Simulation summary

Crystal	Symmetry	System	Method	Remark	Result	experiment
trigonal ordered AlP0.5As0.5(11-20) surface	P3m1	t_film = 7.9 Å	LDA	doubtful: it includes the strain energy of another functional's geometry	surface energy 0.9 J/m²	-
Mo2SSeTe2	P3m1	Sb substituting for Te (site 2 of 2), 12.5% Sb	PBE+D3(BJ)	-	lattice constant a 3.318 Å; lattice constant c 13.16 Å; mean distance from the doped site to its 3 nearest neighbours 2.775 Å; change in volume per atom -0.828 %	-
Na3PS4 (sodium thiophosphate)	-	film, in (001) orientation,, thickness: approx. 14 Å, indexing: ordered cell, substitution: O for outermost S	GGA-PBEsol	-	mean distance to the nearest neighbour 2.240 Å; height between the outermost atoms 12.14 Å; distance from a replaced site to the nearest atom of the rest of the film 1.529 Å	-
ilmenite-type zinc metagermanate	-	substitutional Cr impurity at the Ge site, 12.5% Cr doping	GGA-PBE	-	net spin moment of the cell 2 μB; largest spin moment on one atom 2.005 μB	-
hexagonal lithium antimonide	P63/mmc	-	WC	-	mean electron mass 0.28 electron masses	-
GaTe	-	sheet	rSCAN	-	ionization potential 5.5 eV	-
rhombohedral bismuth selenide	-	2D sheet, layer count 1	PBEsol+D3(BJ)	-	energy of formation -0.3 eV per atom	-
Si7Ge6Sn	Cm	neutral H interstitial, 42-atom cell	GGA-PBE	-	largest shift of a host atom 0.534 Å	-
rhombohedral Ti4C3N	R-3m	neutral N vacancy, pure-element reservoirs, 32-atom supercell	GGA-PBE	-	defect formation energy 2.7 eV	-
monoclinic lithium zirconate(010) surface	-	t_film = 13.6 Å	MACE-MPA-0+D3(BJ) (machine-learned potential)	-	surface energy 2.5 J/m²	-
trigonal ordered Cd0.5Hg0.5S	P3m1	substitutional P impurity at the S site (next to 1 Cd and 3 Hg), 1/18 substitution	GGA-PBEsol	doubtful	net spin moment of the cell 0.449 μB; largest spin moment on one atom 0.060 μB	-
α-cristobalite silica(100) surface	-	t_film = 10.1 Å	GGA-PBE	-	ionization potential 6.7 eV	SiO2 (amorphous): ionisation energy = 9.4 eV